At the HSE06 level, Ti4RuPtSi4 (C2/m) shows a formation energy per atom of -0.9 eV atom⁻¹. According to LDA, CoSi (P63/mmc) has a formation energy per atom of -0.5 eV atom⁻¹. In experiments on CoSi (P213), the formation enthalpy is -100.4 kJ/mol, or -0.5203 eV/atom (298 K). At the HSE06 level, La4Cr4SeS (C2/m) (remark: not the ground state; doubtful) shows a formation energy per atom of 0.0 eV atom⁻¹. According to PBEsol, MgCu3S2Te2 (R3m) has a formation energy per atom of -0.4 eV atom⁻¹. According to r2SCAN+rVV10, Nb3Au (Pm-3n) has a formation energy per atom of -0.1 eV atom⁻¹. At the LDA level, MoRhCu4 (F-43m) shows a formation energy per atom of 0.1 eV atom⁻¹. According to PET-OMat-S (machine-learned potential), CoPtFe (Imm2) has a formation energy per atom of -0.1 eV atom⁻¹. At the PBEsol level, Lu3GeSe2 (Immm) shows a formation energy per atom of -1.5 eV atom⁻¹. At the AM05 level, NiAu2Zn (P4/mmm) shows a formation energy per atom of -0.2 eV atom⁻¹. At the PBEsol level, BiSc2AlN4 (Pmmm) shows a formation energy per atom of -1.0 eV atom⁻¹. According to r2SCAN, TaNbRu (I4mm) has a formation energy per atom of -0.3 eV atom⁻¹. At the r2SCAN level, ZrZn2Ga (I4/mmm) shows a formation energy per atom of -0.2 eV atom⁻¹.